DD-PBE0 on HSE06 geometries predicts that the N$_\text{B}$–B$_\text{N}$ complex in h-BN in P6$_3$/mmc, no. 194 (at the measured lattice, charge +1, spin 1/2, about Cs symmetry, nucleus: B with 3 N at 1.44 to 1.54 Å, 1.54 Å from the atom with the most spin) has an isotropic component of the boron-11 hyperfine interaction of -12.5 MHz, an axial part b of the boron-11 hyperfine tensor (where A∥ = a + 2b) of 1.77 MHz, a boron-11 quadrupole coupling constant (QCC) of 3.23 MHz and a net spin within the atom's Voronoi cell of 0.001 electrons.